First-principles data

NiPt2Zn (I4/mmm), (100) face, 5.8 Å thick layer by r²SCAN -> mean NN distance 2.604 angstrom, slab thickness d between the centres of the outermost atoms 4.123 angstrom, shortest interatomic distance d_min 2.572 angstrom
SbSc2, film, in (101) orientation,, approximately 7 Å thick, with Y on the outermost Sc sites by GGA-PBEsol -> mean NN distance 2.962 angstrom, thickness excluding van der Waals radii 6.471 angstrom, nearest-neighbour distance from a substitution site to the rest of the slab 2.895 angstrom
CeCu2Si2 (I4/mmm), (100) face, 8.1 Å thick layer by r²SCAN -> mean NN distance 2.479 angstrom, slab thickness d between the centres of the outermost atoms 6.216 angstrom, shortest interatomic distance d_min 2.311 angstrom
Mn3P, film, in (001) orientation,, approximately 9 Å thick, with V on the outermost Mn sites by GGA-PBEsol (remark: doubtful) -> mean NN distance 2.274 angstrom, thickness excluding van der Waals radii 7.460 angstrom, nearest-neighbour distance from a substitution site to the rest of the slab 2.358 angstrom
Y2V2O7 (C2/m), (110) surface, 10.7 Å film by r²SCAN -> mean NN distance 1.842 angstrom, slab thickness d between the centres of the outermost atoms 9.724 angstrom, shortest interatomic distance d_min 1.694 angstrom
AgCu5 (Amm2), (010) face, 3.9 Å thick layer by r²SCAN -> mean NN distance 2.442 angstrom, slab thickness d between the centres of the outermost atoms 2.937 angstrom, shortest interatomic distance d_min 2.362 angstrom
Ir2Ni3 (R-3m), (10-11) face, 9.1 Å thick layer by r²SCAN -> mean NN distance 2.475 angstrom, slab thickness d between the centres of the outermost atoms 8.420 angstrom, shortest interatomic distance d_min 2.386 angstrom
AcSCl (F-43m), (110) surface, 7.4 Å film by HSE -> mean NN distance 2.972 angstrom, slab thickness d between the centres of the outermost atoms 5.545 angstrom, shortest interatomic distance d_min 2.893 angstrom
BiLi9Sb2 (Immm), (001) face, 6.9 Å thick layer by HSE -> mean NN distance 2.718 angstrom, slab thickness d between the centres of the outermost atoms 4.793 angstrom, shortest interatomic distance d_min 2.675 angstrom
Al2Se3, (110) film, about 7 Å thick, with Te for the outermost Se by GGA-PBEsol -> mean NN distance 2.370 angstrom, thickness excluding van der Waals radii 6.867 angstrom, nearest-neighbour distance from a substitution site to the rest of the slab 2.516 angstrom
Ag2Au3Zn2 (C2/m), (001) face, 6.3 Å thick layer by r²SCAN -> mean NN distance 2.637 angstrom, slab thickness d between the centres of the outermost atoms 5.107 angstrom, shortest interatomic distance d_min 2.600 angstrom
NpS2 (P4/nmm), (001) face, 14.9 Å thick layer by GGA-PBEsol -> mean NN distance 2.761 angstrom, slab thickness d between the centres of the outermost atoms 12.98 angstrom, shortest interatomic distance d_min 2.725 angstrom